Calculated properties

## β-silicon nitride, O_N-V_N associate, at N sites with 3 Si neighbors (average 1.73 Å) and 3 Si neighbors (average 1.74 Å), spin moment 0 μB in the +2 charge state and 1 μB in the +1 charge state, with the +1 charge state in a metastable structure
r²SCAN results
remark: one charge is never the lowest (negative U); the pair isn't bound at some charges; such values missed their lab check
E_rel (q = +2, from the q = +1 geometry): 0.89 eV
HR factor, q = +2, starting at the q = +1 geometry: 18
effective harmonic phonon energy of the q = +2 potential energy curve in the +2/+1 configuration coordinate diagram: 43 meV
E_rel (q = +1, from the q = +2 geometry): 0.87 eV
HR factor, q = +1, starting at the q = +2 geometry: 18
effective harmonic phonon energy of the q = +1 potential energy curve in the +2/+1 configuration coordinate diagram: 41 meV

## single Ta adatom at a triangular-microfacet step edge (B step) on the (0001) face of Re
PBEsol results
energy change on moving from the terrace to the foot of the step: -1.059 eV

## hydroxylated α-Al2O3(0001), with 15.3 bridging OH per nm², loss peak (mostly the O-H stretch of OH bonded to two Al; the higher in wavenumber of 2 such) in the infrared difference spectrum (after less before, reacting groups only, field normal to the surface, 20 cm-1 line width) of the step O-H* + (O)2HfCl2* → (O)3HfCl* + HCl (earlier: HfCl4 binds at O-H and loses Cl as HCl, then the grafted group loses Cl as HCl to another O-H), 1.4 nm² cell
r²SCAN+rVV10 results
remark: such values missed their lab check in r2SCAN+rVV10; the product may have lower forms
ν̃_harm: 3805 cm^-1

## α-cristobalite SiO₂(101) surface with 4.9 single silanol groups per nm², Hf atom (in C2H3Cl2HfO2; bonded to 2 O and 2 Cl, and to 2 O of the surface) of the adsorbed product of the step O-HfCl3* + AcOH → O-HfCl2(OAc)* + HCl (earlier: HfCl4 binds at O-H and loses Cl as HCl), surface coverage 0.61 nm⁻²
PBEsol ΔSCF on r²SCAN+rVV10 geometries results
remark: not checked against measurements; the product may have lower forms; less sure for a transition metal in a compound
Hf 4f7/2 CLS relative to Hf coordinated to 4 Cl in an isolated HfCl₄ molecule: -1.07 eV

## HfO₂(1̄11) (monoclinic, fluorinated, F coverage 18.3 nm⁻²), O atom (bonded to H and O) of intact adsorbed H2O2, surface coverage 0.76 nm⁻²
r²SCAN on r²SCAN+rVV10 geometries results
remark: the surface is metastable, as it has a lower form; a bond of the surface opens; less sure, as electrons probably drifted into a level that the hole pulls down
Bader charge of O with the core hole (hole charge included): -0.34 e
adsorbate Bader electron gain in the core-hole state (overstates charge transfer): 0.21

## tetragonal SrTiO3 (space group I4/mcm), Mo on Ti's site, charge +1, spin 1/2, about C1 symmetry, nucleus: O with 1 Mo at 1.86 Å, 1 Ti at 2.14 Å and 2 Sr at 2.69 to 2.73 Å, 1.86 Å from the atom with the most spin
HSE06 results
remark: some of the distortion may be the host's own
¹⁷O isotropic hyperfine coupling constant: 3.08 MHz
anisotropic part b of the ¹⁷O hyperfine interaction (A∥ = a_iso + 2b): -1.64 MHz
¹⁷O NQCC: 0.49 MHz
η_EFG: 0.88
atomic spin population (Voronoi partitioning): -0.016 electrons
site-projected net spin of s character (PAW sphere): -0.001 electrons

## clean bixbyite In₂O₃(111) surface, surface O atom (bonded to H and 3 In; 0.1 Å above the adsorbate-free surface's top heavy atom) beside reacted H2S (split into SH (on In) and H (on O)), surface coverage 0.56 nm⁻²
r²SCAN ΔSCF on r²SCAN+rVV10 geometries results
remark: its lab check passed, but had no case like this; other products may be lower
O 1s BE (vs. E_vac of the adsorbate-free surface, one-point calibration to experiment): 537.03 eV
oxygen 1s core-electron binding energy shift (ΔCEBE) from the same level in the substrate: 2.09 eV
initial-state O 1s chemical shift referenced to the substrate signal: 0.95 eV
O 1s core-level shift from the substrate line (final-state part only): 1.14 eV

## oxidation of the Ge-Ge bond in the Ge(GeH₃)₂(OH)-GeH₃ cluster (a model for germanium) by H₂O₂ in the presence of HF in aqueous medium, stepwise oxidation mechanism, with 3 additional explicit waters, etchant as a preformed complex at 1 M
LC-ωPBE-D3(BJ)/SMD//B3LYP-D4 results
remark: this method missed its lab check; the change with temperature is unreliable; ωB97M-V's barriers for Ge and SiGe are far above those from measured etch rates
log10 of the pseudo-first-order Eyring rate constant per bond in s⁻¹ at 80 °C and 1 mol/L preassociated etchant: -11.6

## Ti₂AlC (space group No. 194), P at a vacancy trap on the C sublattice
PBEsol on rescaled r²SCAN geometries results
remark: not checked against measurements
log10 of the vacancy concentration per host atom required to trap 50% of the P at 100 °C: -22.4
log10 of the vacancy concentration per host atom required to trap 50% of the P at 400 °C: -12.3
log10 of the vacancy concentration per host atom required to trap 50% of the P at 800 °C: -7.6

## gaseous AsH(NEt2)2, name: bis(diethylamino)arsine
ωB97X-D3(BJ) results
zero-point energy correction: 7.885 eV

## amorphous oxide with a metal composition of In:Ga:Zn = 2:1:3, O atom (bonded to 1 Ga and 3 Zn; 3.76 Å from the defect) at interstitial H (charge -1; as a hydroxyl; nearest metals Zn at 2.4 Å, Ga at 2.4 Å, In at 2.6 Å, In at 2.8 Å and Zn at 3.0 Å)
HSE06 on r²SCAN geometries results
remark: such values missed their lab check; a learned potential made the glass; metals trap two of the electrons, and in HSE06 such forms are almost never as stable as charge +1
oxygen-17 quadrupolar coupling C_Q: 4.46 MHz

## silicon (100)-(2×1) surface with one OH group and one hydrogen atom per dimer and the groups lined up on one side of the row, band of the Si-H stretch of SiH bonded to three Si (one mode per cell) at the reacting site after the step O-H* + O-HfCl3* → (O)2HfCl2* + HCl (earlier: HfCl4 binds at O-H and loses Cl as HCl), 1.2 nm² supercell
PBEsol results
remark: the product may have lower forms
ν̃_harm: 2097 cm^-1